compound; system; functional; remark; result
HCOOH* decomposition to CHOH* and O* on the (10-15) face of ruthenium carrying 1.8 acetylacetonate groups per square nanometer; 1.69 nm² cell, acac: acetylacetonate; rev-vdW-DF2; "this method missed its lab check on clean surfaces' barriers; the barrier may be far too high, as the path may not begin at the reactant's lowest pose; the barrier may be too low, as DFT didn't follow the whole path"; "activation energy from the adsorbed reactant 0.81 eV; Ea of the reverse step, with the products adsorbed apart as the reference 1.46 eV"
the reaction IrCl(CO)3* → Ir(CO)3* + Cl* on Ir(111) precovered with 6.8 Cl per nm²; 1.03 nm² cell; rev-vdW-DF2; "this method missed its lab check on clean surfaces' barriers; the barrier may be too high, as the path starts above the reactants' lowest state; the saddle has no imaginary mode on a rigid slab"; "activation energy from the adsorbed reactant 0.57 eV; apparent activation barrier, referenced to the gas-phase reactant -1.15 eV; coverage-induced shift of the transition-state energy from its clean-surface value, both relative to the gas phase 2.04 eV"
reaction Rh(MeCp)(chd)* → Rh(cyclo[C(CH2)CHCHCHCH])(chd)* + H* on Rh(211); chd: 1,3-cyclohexadiene; r²SCAN+rVV10//rev-vdW-DF2; "the same calculation in rev-vdW-DF2 missed its lab check; an adsorbate's ring lies on the surface, and has nearly left its metal; the slab's lower magnetic state isn't used"; activation energy from the adsorbed reactant 0.43 eV